Simulation summary

| Formula | Space group | System | Method | Remark | Result |
|---|---|---|---|---|---|
| F-43m GaAs containing 8.1×10²⁰ cm⁻³ of Zn_Ga defects (3.7% of Ga sites) | - | periodically doped with neutral impurities, r2SCAN cell parameters from before doping, excluding SOC | DFT (r2SCAN) | not checked against measurements | number of valence-band holes per acceptor 1 |
| amorphous InGaZnO4 generated with a cooling rate of 270 K/ps | - | O atom (bonded to 3 In and 1 Ga; to 2 In and 1 Ga without the defect; 3.63 Å from the defect) at an O vacancy holding one H (charge -1; as H on metal; the missing O was bonded to 2 In and 1 Ga; nearest metals Zn at 1.5 Å, In at 1.9 Å, Zn at 2.1 Å, Zn at 2.6 Å and Ga at 3.0 Å) | LAK on r²SCAN geometries | such values missed their lab check; a learned potential made the glass; metals trap two of the electrons, and in HSE06 such forms are almost never as stable as charge +1; includes a lasting rearrangement of the glass | ¹⁷O NMR quadrupolar coupling parameter C_Q 4.03 MHz |
| gas-phase reaction TaMeCl4 → TaCl4 + Me | - | - | PBE0-D3(BJ) | - | d(Ta-C) to the leaving ligand in the reactant 2.130 Å; cumulative Wiberg-Mayer bond order of the leaving ligand to the remaining fragment 0.95; compliance-based force constant of the bond that breaks 212 N/m; Bader charge of the leaving ligand in the reactant -0.34 e; electronic dissociation energy to frozen fragments 335 kJ/mol |
| a (110) superlattice of rutile TiO2 and SiO2 | - | 1 and 1 cation planes in turn, stress-free, space group Pmm2 | DFT-PBEsol | not checked against measurements | calculated band gap 1.45 eV |
| amorphous In-Ga oxide (In:Ga = 3:1) | - | O atom (bonded to 4 In; to 3 In without the defect; 2.98 Å from the defect) at interstitial H (charge -1; as H on metal; nearest metals In at 1.8 Å, In at 1.9 Å, Ga at 3.1 Å, In at 3.2 Å and In at 3.4 Å) | HSE06 on r²SCAN geometries | such values missed their lab check; a learned potential made the glass; usually not the lowest form at this charge; includes a lasting rearrangement of the glass | ¹⁷O NMR quadrupolar coupling parameter C_Q 4.24 MHz |
| pristine NiAl(110) | - | C atom (bonded to H and 2 C; one of 4 alike) of intact adsorbed MgCp2, adsorbate coverage of 1.08 per nm² | RPBE ΔSCF on r²SCAN+rVV10 geometries | not checked against measurements; partly dissociated, with a bond stretched by over 18% | core-level C 1s binding-energy shift (relative to C bonded to H, 2 C and Mg in gaseous MgCp2, after adding the adsorbate-free surface's work function) -1.39 eV |
| elementary step Al(C2H5)Cl2* + * → Al(C2H5)Cl* + Cl* on Al3Ta(110) with Al termination | - | - | rev-vdW-DF2 | this method missed its lab check | forward activation barrier from the adsorbed reactant 0.50 eV; transition-state level on the energy profile, with the gas-phase reactant as zero -1.58 eV |
| appearance of F⁺ from gaseous SiF3Cl under electron impact (co-products: SiF2Cl + 2 e⁻) | - | - | ωB97M-V//ωB97X-D3(BJ) | not checked against measurements | thermodynamic threshold energy at 0 K 24.34 eV |
| gas-phase reaction NbF4(NCO) → NbF4 + NCO | - | - | a collision-limit estimate on CCSD(T)//PBE0-D3(BJ) | not checked against measurements | log10 of the upper-bound first-order rate constant (s⁻¹) in the high-pressure limit at 200 °C -22.1; log10 of the upper-bound first-order rate constant (s⁻¹) in the high-pressure limit at 300 °C -14.9; log10 of the upper-bound first-order rate constant (s⁻¹) in the high-pressure limit at 400 °C -9.9 |
| β-Si3N4 | P63/m | Mn on Si's site, charge +1, spin 1, about Cs symmetry, nucleus: N with 2 Si at 1.75 to 1.76 Å and 1 Mn at 1.78 Å, 1.78 Å from the atom with the most spin, mean of 2 alike | hybrid DFT (HSE06) | - | ¹⁴N HFC principal value A_ii (lowest in magnitude) 1.53 MHz; ¹⁴N A-tensor eigenvalue of intermediate magnitude -2.70 MHz; A(¹⁴N) principal value (largest in magnitude) -6.83 MHz; core contribution to A_iso(¹⁴N) -0.38 MHz |
| amorphous organosilicate dielectric (SiCOH) averaging 0.67 methyl groups per silicon atom (simulated as Si27C18O45H54) | - | reaction Si-O + H2 → Si-H + H-O of one molecule with one Si-O bond, in the reaction product, for a 1.64 Å bond chosen as representative, where the Si under attack was bound to 3 O and 1 C and the departing O to 2 Si at 134° to the bond | r²SCAN+rVV10 | the glass is a bond-switching model | Si(attacked)–O(leaving) distance 3.97 Å; Si···H separation of the attacked centre and the guest molecule's attacking atom 1.47 Å; internuclear distance r between the attacking and transferred H atoms of the molecule 1.85 Å; O(leaving)–H(transferred) distance 0.97 Å |
| bare CaO(100) | - | reaction Ca(acac)* + Hacac(g) → Ca(acac)2* + H* (on O) at a top Ca atom (originally bonded to 5 O), 1.37 nm² cell | RPBE//r²SCAN+rVV10 | not checked against measurements | energy change on ligand uptake -0.96 eV |